Computed values

Within r2SCAN+D4, RhSbSe (Pmn21) is found to have a V/N of 20.6 A^3/atom.
Within r2SCAN meta-GGA, IrAcS (P2₁3, No. 198) is found to have a V/N of 22.0 A^3/atom.